Calculated properties

Task: estimate the r²SCAN result for Ta-site vanadium in Sr<sub>2</sub>ZrTaO<sub>6</sub> (strontium zirconium tantalum oxide) (P-1) (sublattice concentration 1/4).
Answer: near-Fermi-level density of states (DOS, window half-width ≈ 0.4 eV) 0.146 states/eV per atom, spin polarization ratio near the Fermi energy 2.63 %, net spin magnetisation per cell 2.719 Bohr magnetons and maximum site-projected spin moment 2.052 Bohr magnetons

Task: estimate the PBEsol result for He<sub>i</sub><sup>0</sup> in La-Au-Ga compound La<sub>2</sub>AuGa<sub>7</sub> (P-4m2) (30-atom cell, chemical potentials of the pure elements).
Answer: formation energy E<sub>f</sub> 1.9 eV

Task: estimate the M06-SX result for ScF<sub>3</sub> (scandium fluoride) (Pm-3m).
Answer: calculated widest band gap in the vicinity of the Fermi level 9.882 eV and calculated occupied-unoccupied gap 9.882 eV

Task: estimate the rev-vdW-DF2 result for the (11-20) surface plane of AsBaSb (P3m1) (9.6 Å thin film).
Answer: E<sub>vac</sub> − E<sub>F</sub> 3.5 eV

Q: What does TASK give for 2H-ScCuO2 (P63/mmc)?
A: The calculated widest band gap in the vicinity of the Fermi level is 3.122 eV and the calculated occupied-unoccupied gap is 3.122 eV.
Measurements on ScCuO2 (phase not stated) find an optical gap of 3.3 eV.

Q: What does GAM give for Zn<sub>Ni</sub> (site 1 of 5) in Fe-Pt-Ni compound Fe<sub>5</sub>Pt<sub>4</sub>Ni<sub>7</sub> (Pmmm) (7.14% Zn-doped)?
A: The near-Fermi-level density of states (DOS, window half-width ≈ 0.4 eV) is 0.801 states/eV per atom, the spin polarization ratio near the Fermi energy is -65.19 %, the net spin magnetisation per cell is 43.06 Bohr magnetons and the maximum site-projected spin moment is 3.191 Bohr magnetons.

Q: What does TASK give for a (100) film of SrIr2Si2 (about 8 Å thick (on the ordered crystal's own axes))?
A: The near-Fermi-level density of states (DOS, window half-width ≈ 0.2 eV) is 0.488 states/eV per atom.

Q: What does r2SCAN-L give for the Ta-Nb-W compound Ta<sub>2</sub>Nb<sub>2</sub>W<sub>5</sub> (Immm) (remark: doubtful: it includes the strain energy of another functional's geometry)?
A: The ΔH<sub>mix</sub> relative to Nb<sub>4</sub>W<sub>5</sub> (I4/mmm) and Ta<sub>4</sub>W<sub>5</sub> (I4/mmm) is -0.376 meV atom⁻¹.